Calculated properties

compound  system  theory  remark  initial-state ΔBE(Zn 1s) vs. the Zn mean in the defect-free film [eV]  Zn 1s binding energy shift without final-state effects, relative to the same atom in the absence of the defect [eV]
amorphous oxide of Ga and Zn in the atomic ratio 1:2  Zn atom (bonded to 5 O; 3.91 Å from the defect) at an O vacancy holding one H (charge -1; as H on metal; the missing O was bonded to 1 Ga and 2 Zn; nearest metals Zn at 1.5 Å, Ga at 1.6 Å, Zn at 1.9 Å, Ga at 3.2 Å and Zn at 3.2 Å)  r²SCAN  not checked against measurements; a learned potential made the glass; metals trap two of the electrons, and in HSE06 such forms are almost never as stable as charge +1; without the cell's charged background, about 0.2 eV higher per unit of positive charge; with the core hole its sign may differ  0.00  -0.05